Computed values

compound, case, theory, remark, result
reaction Ir(CH2CHCH2)3* + H* → Ir(CH2CHCH2)2* + CH3CHCH2* on the Ir(100) surface, -, harmonic transition-state theory on RPBE//rev-vdW-DF2, "only an estimate, as no saddle converged", "log10 k_fwd (s⁻¹ per site, unit coverages) at 200 °C 9.5; log10 k_fwd (s⁻¹ per site, unit coverages) at 300 °C 10.1; log10 k_fwd (s⁻¹ per site, unit coverages) at 400 °C 10.5; common logarithm of the rate constant of the back reaction in s⁻¹ per site, at 300 °C and unit coverages -14.1"
decomposition of surface-bound H2 to 2 surface-bound hydrogen atoms on the Rh(100) facet, -, harmonic transition-state theory on RPBE//rev-vdW-DF2, it probably has a faster way to split; no saddle was found on the path, "log10 of the rate constant of the forward reaction in s⁻¹ at 200 °C 13.0; log10 of the rate constant of the forward reaction in s⁻¹ at 300 °C 13.1; log10 of the rate constant of the forward reaction in s⁻¹ at 400 °C 13.1; common logarithm of the rate constant of the back reaction in s⁻¹ per site, at 300 °C and unit coverages 9.0; log₁₀ of the surface reaction probability per collision from the gas phase at 300 °C 0.0"
reaction CH3OH* → CH3* + OH* on Ru(10-15) precovered with 1.2 dmbd per nm², "1.69 nm² cell, dmbd: 2,3-dimethylbutadiene", harmonic transition-state theory on RPBE//rev-vdW-DF2, -, "log10 of the rate constant of the forward reaction in s⁻¹ at 200 °C -1.4; log10 of the rate constant of the forward reaction in s⁻¹ at 300 °C 1.1; log10 of the rate constant of the forward reaction in s⁻¹ at 400 °C 2.9; common logarithm of the rate constant of the back reaction in s⁻¹ per site, at 300 °C and unit coverages -11.9; decadic logarithm of the reactive sticking coefficient at 300 °C in the absence of blocking by the layer -12.7"
reaction Ru(tmm)(CO)3* → Ru(tmm)(CO)2* + CO* on Al-terminated RuAl(100) precovered with 5.0 C2H5 per nm², "1.61 nm² cell, tmm: trimethylenemethane", harmonic transition-state theory on r²SCAN+rVV10//rev-vdW-DF2, "the same calculation in rev-vdW-DF2 missed its lab check on clean surfaces' barriers; DFT didn't follow the whole path; may be too fast, as any rise to the separated fragments isn't counted", log10 of the rate constant of the forward reaction in s⁻¹ at 200 °C -11.3; log10 of the rate constant of the forward reaction in s⁻¹ at 300 °C -7.6; log10 of the rate constant of the forward reaction in s⁻¹ at 400 °C -5.0; decadic logarithm of the reactive sticking coefficient at 300 °C in the absence of blocking by the layer -21.3
the reaction Mo((CH3)3CN)2Cl2* → Mo(CH3C(CH2)(CH3)N)((CH3)3CN)Cl2* + H* on Mo(110) precovered with 5.7 CH3 per nm², 1.75 nm² cell, harmonic transition-state theory on r²SCAN+rVV10//rev-vdW-DF2, "the same calculation in rev-vdW-DF2 missed its lab check on clean surfaces' barriers; a ligand has nearly left the adsorbed molecule; may be too fast, as any rise to the separated fragments isn't counted", log10 of the rate constant of the forward reaction in s⁻¹ at 200 °C 4.2; log10 of the rate constant of the forward reaction in s⁻¹ at 300 °C 5.7; log10 of the rate constant of the forward reaction in s⁻¹ at 400 °C 6.7
CHCN* → CHC* + N* on θ-CuAl2(101) (Al/Cu-terminated), -, harmonic transition-state theory on optB88-vdW//rev-vdW-DF2, the same calculation in rev-vdW-DF2 missed its lab check on barriers; the surface itself rearranges, "log10 of the rate constant of the forward reaction in s⁻¹ at 200 °C 1.8; log10 of the rate constant of the forward reaction in s⁻¹ at 300 °C 3.7; log10 of the rate constant of the forward reaction in s⁻¹ at 400 °C 5.1; common logarithm of the rate constant of the back reaction in s⁻¹ per site, at 300 °C and unit coverages 2.3"
the reaction AlH(CH3)2* → Al(CH3)2* + H* on Al/Rh-terminated RhAl(110) precovered with 3.0 CH2CHCH2 per nm², 1.01 nm² cell, harmonic transition-state theory on r²SCAN+rVV10//rev-vdW-DF2, the same calculation in rev-vdW-DF2 missed its lab check on clean surfaces' barriers, "log10 of the rate constant of the forward reaction in s⁻¹ at 200 °C 11.7; log10 of the rate constant of the forward reaction in s⁻¹ at 300 °C 11.9; log10 of the rate constant of the forward reaction in s⁻¹ at 400 °C 12.1; common logarithm of the rate constant of the back reaction in s⁻¹ per site, at 300 °C and unit coverages 10.0; decadic logarithm of the reactive sticking coefficient at 300 °C in the absence of blocking by the layer 0.0"
NiCl2* → NiCl* + Cl* on Al/Ni-terminated NiAl(110) with 3.2 preadsorbed CH3CH(CH2)CH3 per nm², 0.94 nm² of surface per periodic cell, harmonic transition-state theory on r²SCAN+rVV10//rev-vdW-DF2, the same calculation in rev-vdW-DF2 missed its lab check on clean surfaces' barriers; it may split as it lands, log10 of the rate constant of the forward reaction in s⁻¹ at 200 °C 9.8; log10 of the rate constant of the forward reaction in s⁻¹ at 300 °C 10.4; log10 of the rate constant of the forward reaction in s⁻¹ at 400 °C 10.8
reaction HF* → F* + H* on Ru/Si-terminated CsCl-type RuSi(110) precovered with 14.4 F per nm², 0.97 nm² of surface per periodic cell, harmonic transition-state theory on RPBE//rev-vdW-DF2, "the surface itself rearranges; the layer rearranges into a lower form than its reference; an adsorbed state may be short-lived; the layer has a lower arrangement that the search missed; counts from the reactant's rearranged layer; the search may have missed a lower arrangement of the layer; may include a further rebuilding of the surface; the layer is metastable; the reactant is unbound in this method, so this means little", log10 of the rate constant of the forward reaction in s⁻¹ at 200 °C -1.9; log10 of the rate constant of the forward reaction in s⁻¹ at 300 °C 0.7; log10 of the rate constant of the forward reaction in s⁻¹ at 400 °C 2.6
the reaction Ni(iPr-dad)2* → Ni(CH3CH(CH3)NCHCHNC(CH3)CH3)(iPr-dad)* + H* on Ni/Si-terminated NiSi(010) (axes b < a < c), "iPr-dad: 1,4-diisopropyl-1,4-diazabutadiene", harmonic transition-state theory on r²SCAN+rVV10//rev-vdW-DF2, the same calculation in rev-vdW-DF2 missed its lab check on barriers, "log10 of the rate constant of the forward reaction in s⁻¹ at 200 °C 2.4; log10 of the rate constant of the forward reaction in s⁻¹ at 300 °C 4.4; log10 of the rate constant of the forward reaction in s⁻¹ at 400 °C 5.7; common logarithm of the rate constant of the back reaction in s⁻¹ per site, at 300 °C and unit coverages -5.2; log₁₀ of the surface reaction probability per collision from the gas phase at 300 °C 0.0"
the reaction cyclo[CH2CH2CH2CHCHCH]* → chd* + H* on Si/Ti-terminated C54-TiSi2(131) (axes a < b < c), "chd: 1,3-cyclohexadiene", harmonic transition-state theory on r²SCAN+rVV10//rev-vdW-DF2, the same calculation in rev-vdW-DF2 missed its lab check on barriers, "log10 of the rate constant of the forward reaction in s⁻¹ at 200 °C 9.7; log10 of the rate constant of the forward reaction in s⁻¹ at 300 °C 10.2; log10 of the rate constant of the forward reaction in s⁻¹ at 400 °C 10.5; common logarithm of the rate constant of the back reaction in s⁻¹ per site, at 300 °C and unit coverages 10.3"
the reaction AlH2(dmap)* → AlH(dmap)* + H* on Ni(111), dmap: 1-dimethylamino-2-propoxide, harmonic transition-state theory on RPBE//rev-vdW-DF2, "no saddle, as the path falls straight to the products; further bonds break past the saddle", log10 of the rate constant of the forward reaction in s⁻¹ at 200 °C 6.5; log10 of the rate constant of the forward reaction in s⁻¹ at 300 °C 7.6; log10 of the rate constant of the forward reaction in s⁻¹ at 400 °C 8.4; log₁₀ of the surface reaction probability per collision from the gas phase at 300 °C -4.2